{"compound": "GeBiSbTe₄", "space_group": "R3m, No. 160", "system": "two-dimensional (2D) nanosheet, 1L", "method": "LDA", "electron affinity [eV]": 4.33}
{"compound": "SnSb₂Te₄", "space_group": "R3̄m, No. 166", "system": "two-dimensional (2D) nanosheet, 2-layer-thick film", "method": "LDA", "electron affinity [eV]": 4.53}